Calculated properties

Formula & Symmetry & System & Theory & Remark & Result \\
\hline
Cu8Pd & - & (100) slab, about 12 Å thick ({110} on the underlying cubic axes), with Au for the outermost Cu & r²SCAN & - & density of states within about 0.2 eV of the Fermi energy 0.262 states/eV per atom \\
GeN2Sr6 (010) surface & C2/m, monoclinic & 7.9 Å film & GGA-PBEsol & - & E_surf 0.46 J m-2 \\
PtNi4 & I4/m & (110) surface, 8.0 Å film & HISS & - & density of states within about 0.2 eV of the Fermi energy 0.234 states/eV per atom; near-E_F spin polarization -7.32 %; maximum site-projected spin moment 1.045 μB \\
CFe2Ge2LaY & Cm, monoclinic & - & r²SCAN & - & density of states within about 0.4 eV of the Fermi energy 0.519 states/eV per atom \\
In3ScSe6Y2 & C2/m, monoclinic & - & GGA-PBEsol & - & Debye temperature Θ_D from the average sound velocity 242.4 K \\
AlTaTi (10-10) surface & P6_3/mmc, hexagonal & 15.8 Å film & SCAN+rVV10 & doubtful: it includes the strain energy of another functional's geometry & E_surf 2.71 J m-2 \\
Ag2Co3Cu2 & I4mm, tetragonal & - & GGA-PBEsol & - & net magnetization 0.68 μB per atom \\
AlGa3N2P2 & Amm2, orthorhombic & germanium at the gallium position (Ge_{Ga}) (site 1 of 2), 1 in 18 & r2SCAN+SOC & - & ΔE_sub 1.19 eV \\
BiSe6Sn5 & C2/m, monoclinic & - & GGA-PBEsol & - & minimum optical phonon frequency ω_min at the Γ point (imaginary modes negative) 48.60 cm⁻¹ \\
Be2CaN2 (100) surface & I4/mcm, tetragonal & 8.3 Å film & r2SCAN+D4 & - & EA 2.68 eV \\
Al4CoIr2Ru5Ti4 & I4mm, tetragonal & far pair & GGA-PBEsol & - & density of states within about 0.4 eV of the Fermi energy 0.294 states/eV per atom; pairwise interaction energy ΔE_int (positive = repulsive) 0.224 eV \\
CrRbSe2 & P-3m1, trigonal & - & r²SCAN & - & maximum site-projected spin moment 3.210 μB \\
Mn6N & C2/m, monoclinic & neutral manganese on the nitrogen site (Mn_{N}), 28-atom cell & SOGGA & - & density of states within about 0.4 eV of the Fermi energy 1.156 states/eV per atom \\
Ga4MgO8Zn & R3m, rhombohedral & neutral gallium monovacancy (V_{Ga}) (6-fold site), 56-atom cell & DD-r2SCANH & - & net spin magnetic moment per cell 3 μB; maximum site-projected spin moment 0.807 μB \\
MgMoO6Te & P2_12_12, orthorhombic & 2D slab, 2 layers & rVV10 & - & EA 5.15 eV \\
GeNi5 & C2/m, monoclinic & - & GGA-PBEsol & - & bulk modulus 223 GPa \\
MoNb4TaW10 & Amm2, orthorhombic & - & GGA-PBEsol & - & density of states within about 0.4 eV of the Fermi energy 0.459 states/eV per atom; enthalpy of mixing ΔH_mix from the Cmcm end members TaNb2W5 and MoNb2W5 -0.313 meV/atom \\
BaGeS4Sr & P2_1/m, monoclinic & - & GGA-PBEsol & - & 50th-percentile optical transition energy 6.114 eV \\
BaInPt2 (10-10) surface & P6_3/mmc, hexagonal & 12.0 Å film & HSE & doubtful: it includes the strain energy of another functional's geometry & E_surf 1.16 J m-2 \\
CdO6SnW & P4_2nm, tetragonal & - & PET-OMAD-S (machine-learned potential) & - & G_VRH 61.94 GPa; Hill-averaged Young's modulus 166.0 GPa; single-crystal elastic constant C11 206.6 GPa; single-crystal elastic constant C12 158.7 GPa; single-crystal elastic constant C13 126.4 GPa; single-crystal elastic constant C33 336.9 GPa \\
MoSbTi2 (110) surface & P4/mmm, tetragonal & 7.2 Å film & HSE & - & calculated energy gap 0.00 eV \\
GeMgO4Zn & Cm, monoclinic & - & LAK & doubtful & hole eff. mass (directional harmonic avg.) 2.590 mₑ \\
Pb3Se2SnTe2 & P4mm, tetragonal & neutral tellurium monovacancy (V_{Te}) (next to 6 Pb), 32-atom cell, from the pure elements & rVV10 & - & energy of formation 1.90 eV \\
Ti2Cu3Al & P63/mmc & neutral Al vacancy, 36-atom cell, from the pure elements & HSE & doubtful: it includes the strain energy of another functional's geometry & energy of formation 2.77 eV \\